Calculated properties

Task: estimate the PBEsol result for the band of the Si-O stretch of OH bonded to Si (mixed with the bend of OH bonded to Si; motion of the slab's own bonds; the higher in wavenumber of 2 such; one mode per cell) at the reacting site before the step O-SiMe3* + SiH2Cl2 → O-SiH2Cl* + SiMe3Cl (earlier: SiMe3(NMe2) binds at O-H and loses NMe2 as HNMe2) on α-cristobalite SiO2(101) with 4.9 single silanols per nm² (1.6 nm² cell).
Answer: d_avg of the bonds involved in the stretching mode 1.643 Å